Simulation summary

AgS2 (Pa-3, cubic) by r2SCAN+rVV10 → net magnetization 0.00 μB per atom
FePO4 (Pbca, orthorhombic) by r2SCAN+U → net magnetization 0.00 μB per atom